Simulation summary

Formula; Symmetry; Case; Theory; Remark; Result
tetragonal Ca2InIrN; P4/mmm, No. 123; aluminum on the indium site, on 1 of 6 sublattice sites; MS-B86bl; -; electronic density of states near the Fermi level (within about 0.4 eV) 0.436 states/eV per atom
hexagonal Ca5Pb3; P6_3/mcm, No. 193; indium on the lead site, on 1 of 12 sublattice sites; LDA; -; electronic density of states near the Fermi level (within about 0.4 eV) 0.657 states/eV per atom
Ag9Zn2Al; P4/mmm; neutral Ag vacancy (site 3 of 4), 24-atom cell; HSE; -; electronic density of states near the Fermi level (within about 0.4 eV) 0.250 states/eV per atom
δ′-niobium(III) nitride; -; lutetium on the niobium site, on 1 of 18 sublattice sites; AM05; -; electronic density of states near the Fermi level (within about 0.4 eV) 0.276 states/eV per atom
Pd2AuIn; P4/mmm; neutral Au vacancy, 32-atom cell; HSE; -; electronic density of states near the Fermi level (within about 0.4 eV) 0.194 states/eV per atom
tetragonal AgCa2Ga3Ge4; P-4m2, No. 115; copper on the silver site, 25% Cu doping; mBEEF; -; electronic density of states near the Fermi level (within about 0.4 eV) 0.283 states/eV per atom
tetragonal CuPt9Sn2; P4/mmm, No. 123; gold on the platinum site (site 4 of 4), on 1 of 18 sublattice sites; GGA-PBEsol; -; electronic density of states near the Fermi level (within about 0.4 eV) 0.710 states/eV per atom
orthorhombic In3Zn3Zr2; Pmmm, No. 47; molybdenum on the zirconium site, on 1 of 8 sublattice sites; HISS; -; electronic density of states near the Fermi level (within about 0.4 eV) 0.224 states/eV per atom
YNi4Zn8; C2/m; Pd substituting for Ni, 1 in 8; GGA-PBEsol; -; electronic density of states near the Fermi level (within about 0.4 eV) 0.509 states/eV per atom
cubic Co3FeN4; P-43m, No. 215; -; GGA-PBEsol; -; electronic density of states near the Fermi level (within about 0.4 eV) 0.652 states/eV per atom
Y6Au4AlGa; I4/mmm; -; r²SCAN; -; "electronic density of states near the Fermi level (within about 0.4 eV) 0.536 states/eV per atom; polycrystalline shear modulus in the Voigt-Reuss-Hill approximation 35.72 GPa; Young's modulus E in the Hill approximation 93.68 GPa; E_mix (ref. Y3Au2Al and Y3Au2Ga, both P4/mmm) 3.282 meV/atom; ν_H 0.311; speed of sound (longitudinal, polycrystalline) 3.921 km s⁻¹"
Cs2ZnF5; P4/mmm; -; v2-sregTM; doubtful: the average over energy may be far from the value at the Fermi level itself, and can even change the other way; electronic density of states near the Fermi level (within about 0.4 eV) 0.532 states/eV per atom
monoclinic B2NiRh3; C2/m, No. 12; neutral vacant boron site (6-fold site), 36-atom supercell; HSE; -; electronic density of states near the Fermi level (within about 0.4 eV) 0.467 states/eV per atom
tetragonal Pd7Sb2Sn; I4/mmm, No. 139; neutral vacant palladium site (10-fold site), 30-atom supercell; r²SCAN; -; electronic density of states near the Fermi level (within about 0.4 eV) 0.378 states/eV per atom
monoclinic Ag2Cu3Pd4; C2/m, No. 12; neutral vacant silver site, 36-atom supercell; GGA-PBEsol; -; electronic density of states near the Fermi level (within about 0.4 eV) 0.639 states/eV per atom
tetragonal AgAu4; I4/mmm, No. 139; neutral vacant gold site (next to 12 Au), 25-atom supercell; HSE; -; electronic density of states near the Fermi level (within about 0.4 eV) 0.223 states/eV per atom